DFT results

Q: What does DFT-PBEsol give for VMo<sub>2</sub>Si<sub>3</sub>C<sub>6</sub> (space group P3m1)?
A: The enthalpy of formation is 0.18 eV/atom.

Q: What does RPA@r2SCAN give for SrZrSO<sub>6</sub> (space group P312)?
A: The enthalpy of formation is -2.30 eV/atom.

Task: estimate the DFT-PBEsol result for Mg<sub>4</sub>Ta<sub>2</sub>O<sub>9</sub> (space group P-3c1) (P-3c1 order with 17% unlike pairs).
Answer: enthalpy of formation -2.74 eV/atom

Q: What does DFT (LDA) give for NaSeO2F (space group P21/m) (remark: doubtful: it includes the strain energy of another functional's geometry)?
A: The enthalpy of formation is -1.48 eV/atom.

Task: estimate the DFT-PBEsol result for Fe<sub>6</sub>CoPt<sub>2</sub>Ni (space group P4mm).
Answer: enthalpy of formation -0.06 eV/atom

Task: estimate the DFT-PBEsol result for Hg<sub>3</sub>SSe<sub>2</sub> (space group P3m1).
Answer: enthalpy of formation -0.18 eV/atom

Q: What does DFT-PBEsol give for Ir<sub>5</sub>CuAl<sub>4</sub> (space group P4/mmm)?
A: The enthalpy of formation is -0.70 eV/atom.

Task: estimate the DFT-r2SCAN result for CaLaAuGa (space group F-43m).
Answer: enthalpy of formation -0.72 eV/atom